- hydroxylated monoclinic HfO2(-111) surface (2.3 terminal OH/nm², 2.3 bridging OH/nm²), surface Hf atom (bonded to 7 O, and to N of the adsorbate; 1.8 Å below the adsorbate-free surface's top heavy atom) beside intact adsorbed NH, coverage 0.76 per nm²: HSE06 ΔSCF on r²SCAN+rVV10 geometries (remark: its lab check passed, but had no case like this; its calibration, in a metal, may not carry over; less sure for a transition metal in a compound) Hf 4f7/2 BE (vs. E_vac of the adsorbate-free surface, one-point calibration to experiment) 21.43 eV